{"formula": "adsorbate-free Ti (0001) facet", "case": "Mo atom (in C4MoO4; bonded to 4 C, and to 2 Ti of the surface) of reacted Mo(CO)6 (split into C4MoO4 (on Ti), C (on Ti), O (on Ti) and CO (on Ti)), areal coverage of 0.84 per square nanometer", "xc": "r2SCAN+rVV10", "remark": "other products may be lower", "shortest Mo-C bond distance [Å]": 1.98, "d_max(Mo–C) [Å]": 2.31, "minimum Mo–Ti bond distance to the substrate [Å]": 2.58, "max. Mo-Ti bond length (adsorbate-substrate) [Å]": 2.62, "vertical distance above the highest heavy atom of the adsorbate-free surface [Å]": 2.1}
{"formula": "adsorbate-free Mo (110) facet", "case": "Mo atom (bonded to 6 C, and to 4 Mo of the surface) of intact adsorbed Mo(C6H6)2, areal coverage of 0.89 per square nanometer", "xc": "r2SCAN+rVV10", "remark": "partly dissociated, with a bond stretched by over 18%", "shortest Mo-C bond distance [Å]": 2.12, "d_max(Mo–C) [Å]": 2.37, "shortest bond length Mo-Mo (to the surface) [Å]": 2.53, "longest bond length Mo-Mo (to the surface) [Å]": 2.93, "vertical distance above the highest heavy atom of the adsorbate-free surface [Å]": 2.0}